3C-silicon carbide, carbon self-interstitial (C_i), 3C polytype, charge +1, spin 1/2, about D2 symmetry, nucleus: C with 4 Si at 1.86 to 1.89 Å, 5.76 Å from the atom with the most spin, mean of 4 alike by DD-PBE0 on HSE06 geometries → isotropic ¹³C hyperfine coupling constant 3.84 MHz, b(¹³C) (where A∥ = a + 2b) 0.41 MHz, site spin magnetisation (Voronoi-cell integration) 0.004 electrons
C (carbon) (Fd-3m, No. 227), carbon self-interstitial (C_i), charge +1, spin 1/2, about D2 symmetry, nucleus: C with 4 C at 1.52 to 1.55 Å, 2.45 Å from the atom with the most spin, mean of 4 alike by HSE06 → isotropic ¹³C hyperfine coupling constant 4.63 MHz, b(¹³C) (where A∥ = a + 2b) 0.78 MHz, site spin magnetisation (Voronoi-cell integration) 0.001 electrons, s-orbital spin population in the atom's PAW sphere 0.001 electrons